DFT results

compound & symmetry & functional & result \\
\hline
Zn2GeAs4 & Pnma & DFT-r2SCAN & second-order elastic constant C$_{44}$ 40.7 GPa; second-order elastic constant C$_{55}$ 36.5 GPa; second-order elastic constant C$_{66}$ 21.8 GPa \\
B2 PrMg & - & DFT-r2SCAN & second-order elastic constant C$_{11}$ 51.7 GPa; second-order elastic constant C$_{12}$ 30.6 GPa; second-order elastic constant C$_{44}$ 38.4 GPa \\
YSc3O6 & P21/m & DFT-r2SCAN & second-order elastic constant C$_{46}$ -9.9 GPa \\
AuIn8Sn2 & C2/m & DFT-r2SCAN & second-order elastic constant C$_{11}$ 57.3 GPa; second-order elastic constant C$_{12}$ 38.7 GPa; second-order elastic constant C$_{13}$ 33.6 GPa; second-order elastic constant C$_{22}$ 69.0 GPa; second-order elastic constant C$_{23}$ 37.2 GPa; second-order elastic constant C$_{33}$ 50.6 GPa \\